{"compound": "HoCuS2", "space_group": "Pnma", "system": "(101) surface, ending in S over Cu, from the bulk band edges", "method": "DFT (r2SCAN)", "remark": "4f levels left out", "electron affinity [eV]": 3.64}
{"compound": "HfO2", "space_group": "Pca21", "system": "vacancy of Hf next to a vacancy of O", "method": "DFT (r2SCAN)", "remark": "the host may rearrange around v_Hf–v_O(+1); the host may rearrange around v_Hf(-1); v_Hf can rearrange into a lower defect", "binding energy (v_Hf^- + v_O^2+ ⇌ (v_Hf–v_O)^+, positive = bound) [eV]": 1.72}